DFT results

Formula, Symmetry, System, Theory, Remark, E_form [eV]
Si5C3, I-42m, "neutral antisite C on the Si sublattice (4-fold site), carbon-rich, 32 atoms/cell", WC, doubtful: it includes the strain energy of another functional's geometry, -1.23
Cs4AuBr3, Cmmm, "neutral Au-on-Br antisite (site 2 of 2), 32-atom cell, from the pure elements", DFT-HSE06, -, 3.45
calcium aluminum niobium oxide (Ca2AlNbO6), P2_1/c, "neutral O self-interstitial, relative to the pure elements, supercell of 40 atoms", DFT-HSE06, doubtful: it includes the strain energy of another functional's geometry, 1.87
sodium lithium indium fluoride (NaLi2InF6), R3, "neutral Li-site vacancy (site 2 of 2), relative to the pure elements, supercell of 40 atoms", DFT-PBEsol, -, 6.89
Ba3LaAg4, P4/mmm, "neutral Ba-on-La antisite, 32-atom cell, from the pure elements", DFT-r2SCAN, -, 0.16
hafnium gold tin nitride (Hf4AuSnN2), P-6m2, "neutral antisite Hf on the Au sublattice, relative to the pure elements, supercell of 32 atoms", PET-OMat-S (machine-learned potential), -, 1.34
nickel gold antimonide (Ni3AuSb8), R-3, "neutral antisite Sb on the Au sublattice, relative to the pure elements, supercell of 48 atoms", DFT-HSE06, doubtful: it includes the strain energy of another functional's geometry, 0.64
Na2CaZn2O4, C2/m, "neutral Li interstitial, 27-atom cell, from the pure elements", SCAN, doubtful: it includes the strain energy of another functional's geometry, 0.32
YAl, Pm-3m, "neutral Al-on-Y antisite, 32-atom cell, Al-rich", DFT-r2SCAN, -, 0.28
tungsten tetraboride (WB4), P6_3/mmc, "neutral interstitial H, tungsten-rich, 40 atoms/cell", DFT (LDA), doubtful: it includes the strain energy of another functional's geometry, 0.35
Zr5Sb3P, P6_3/mcm, "neutral P-site vacancy, relative to the pure elements, supercell of 36 atoms", DFT-PBEsol, -, 1.74
ordered AlP0.6As0.4, C2, "neutral P-site vacancy (site 1 of 2), relative to the pure elements, supercell of 30 atoms", DFT-HSE06, -, 4.76
zirconium tin platinum sulfide (ZrSnPt2S8), P-3m1, "neutral antisite Pt on the S sublattice (site 2 of 4), relative to the pure elements, supercell of 36 atoms", HSE06+D3(BJ), doubtful: it includes the strain energy of another functional's geometry, 1.60
PdSe6Br2, P-1, "neutral Br-site vacancy, relative to the pure elements, supercell of 27 atoms", mBEEF, doubtful: it includes the strain energy of another functional's geometry, 1.83
chalcopyrite silver aluminum sulfide, I-42d, "neutral Ag-site vacancy, relative to the pure elements, supercell of 40 atoms", DFT-r2SCAN, -, 1.38
Sr-Hf-Pd compound SrHfPd2, P4/mmm, "neutral antisite Sr on the Pd sublattice, relative to the pure elements, supercell of 32 atoms", DFT-PBEsol, -, 3.43
indium gallium aluminum nitride (In2GaAlN4), Amm2, "neutral Al-site vacancy, relative to the pure elements, supercell of 32 atoms", DFT-PBEsol, "doubtful: the cell, or its vacuum, may be too small for this result", 8.19
La8Ge5Sb, I-4, "neutral antisite Sb on the Ge sublattice (site 2 of 2), relative to the pure elements, supercell of 28 atoms", DFT-PBEsol, -, -0.71
Ca4Mg3, R-3, "neutral Ca-on-Mg antisite, 28-atom cell, Ca-rich", DFT-PBEsol, -, 0.24
hafnium platinum selenide (Hf3PtSe8), C2/m, "neutral Hf-site vacancy (site 1 of 2), relative to the pure elements, supercell of 36 atoms", DFT-r2SCAN, doubtful: it includes the strain energy of another functional's geometry, 6.87
hafnium tantalum molybdenum silicide (Hf2TaMoSi2), Pmn2_1, "neutral Si-site vacancy (next to 5 Hf, 1 Mo and 3 Ta), relative to the pure elements, supercell of 24 atoms", r2SCAN+D3(BJ), -, 4.54
Sr-Au compound Sr2Au, I4/mcm, "neutral interstitial N, gold-rich, 24 atoms/cell", r2SCAN+D4, -, -1.50
MnAgAl2, P4/mmm, "neutral Mn vacancy, 32-atom cell, from the pure elements", DFT-HSE06, doubtful: it includes the strain energy of another functional's geometry, 1.05
hafnium zirconium nitride (HfZr5N6), P-6m2, "neutral Zr-site vacancy (site 3 of 3), relative to the pure elements, supercell of 48 atoms", PET-MAD-S 1.6 (machine-learned potential), -, 4.67